excess helium atom in a-MoN, in one cell, at the most stable site, with nearby atoms N 2.13, N 2.22, N 2.23, Mo 2.28, N 2.28, Mo 2.68, Mo 2.73, Mo 2.85, Mo 2.88 Å away
functional: r2SCAN
remark: a learned potential made the glass
wavenumber of the lowest of three localised helium modes in a rigid host: 292 1/cm
He vibrational frequency (host atoms fixed, middle of three modes): 584 1/cm
highest of the three He vibrational frequencies with host atoms fixed: 671 1/cm